DFT results

Formula, Space group, Case, Functional, Distance from Zr to its farthest first-shell neighbor [Å], Mean ε_trans [%]
zirconium trisulfide, P2_1/m, +1% uniaxial strain along [100], HSE06+D3, 2.734, -0.093